Computed values

formula; symmetry; case; method; remark; result
[Sr(C5H7O2)(OH)(H2O)5] (solvent: water); -; "distorted dodecahedral, singlet, ligand bound by 2 carbonyl O; ligand, in any protonation state: acetylacetonate"; ωB97M-V/SMD//B3LYP-D4 with no outer waters; -; "Sr IAO atomic charge 1.78 e; intrinsic atomic orbital charge on the acetylacetonate ligand -0.87 e; mean IAO partial charge on the H₂O ligands -0.02 e; IAO charge on the hydroxide ligand -0.80 e; partial charge on the most positive H atom from intrinsic atomic orbital analysis 0.423 e"
amorphous form of In2O3; -; "O atom (bonded to 4 In; 3.00 Å from the defect) at an O vacancy holding two H (charge +2; as one H on metal and a hydroxyl; the missing O was bonded to 4 In; nearest metals In at 2.1 Å, In at 2.1 Å, In at 2.4 Å, In at 2.6 Å and In at 3.5 Å)"; r²SCAN; "such values missed their lab check; a learned potential made the glass"; "¹⁷O quadrupole coupling constant (C_Q) 1.15 MHz; quadrupole asymmetry parameter η 0.72"
amorphous SnO2 network; -; one He atom, most stable location in one simulation box, center-to-nearest-atom distance in undisturbed glass: 2.7 Å, shortest contact: He···O 2.71 Å; r2SCAN+rVV10; "not checked against measurements; a learned potential made the glass"; "binding energy of the dissolved species in the host (free gas as zero, negative if bound) -0.02 eV; ΔZPE of dissolution 0.02 eV"
diamond-cubic Ge; -; Cu_Ge, at the measured lattice, charge 0, spin 1/2, about Cs symmetry, nucleus: Ge with 4 Ge at 2.45 to 2.46 Å, 3.99 Å from the atom with the most spin, mean of 2 alike; PBEsol on HSE06 geometries; "probably depends on the cell's size; sensitive to the k-mesh; rough, as it's sensitive to the k-mesh; the isotropic part lacks core polarization"; "isotropic component of the germanium-73 hyperfine tensor -5.19 MHz; ⁷³Ge anisotropic hf coupling A_aniso (A∥ = A_iso + 2A_aniso) -1.90 MHz"
gaseous LaH(NHMe)2; -; name: hydridobis(methylamido)lanthanum; binary-encounter-Bethe (BEB) theory on Hartree-Fock orbitals with an ωB97M-V threshold; not checked against measurements; total electron impact ionisation cross-section at 10 eV 0.788 Å²
α-quartz SiO2; P3221; S on O's site next to Zr on Si's site, net spin 1 μB at charge +1 and 0 μB at charge 0; HISS; "it has rearranged away from the named sites; such values missed their lab check"; "vertical transition energy for radiative electron capture, initial charge state +1 4.43 eV; vertical optical transition energy for electron ionization at q = 0 7.65 eV; vertical optical emission energy, defect to valence band, charge 0 before capture 1.33 eV; E_abs for hole photoemission to the valence band from q = +1 (vertical) 4.54 eV"
4H-SiC; -; F_C–C_Si pair, on h-site Si and k-site C, then h-site C and h-site Si after taking an electron, spin moment 1 μB for charge -2 and 0 μB for charge -3, metastable state at charge -3; HISS + one-dimensional multiphonon theory with HSE06 coupling; "one charge is never the lowest (negative U); depends on where the coupling is taken; such values missed their lab check badly, and real capture can be far faster"; direct multiphonon-emission cross section for conduction-band electron capture at 300 K, q = -2 7.8e-21 cm²
pristine Ru(0001) slab; -; band of the up-and-down vibration of H bonded to three Ru (one mode per cell) at the reacting site after the step Me* → CH2* + H* (earlier: Me is adsorbed alone), cell covering 1.0 square nanometres; rev-vdW-DF2; "not checked against measurements; the product may have lower forms"; out-of-plane IR intensity per cell 0.1 km/mol